First-principles data

Task: estimate the PBEsol result for Ge1 Hf2 O8 Sn1 (I-4m2, tetragonal) (+1.5% shear, axes [110] and [001]) (remark: doubtful).
Answer: hole mass (harmonic mean over directions) 1.606 m_e

Q: What does LDA give for Ca3 Co1 O1 (Pm-3m, cubic) (uud state)?
A: The largest spin moment on one atom is 1.143 μB and the energy relative to the parallel start is 21.63 meV per Co atom.